Simulation summary

1. Ir2MnZr3 (P4/mmm, No. 123): r²SCAN Mn spin moment magnitude (with SOC) 3.56 μ_B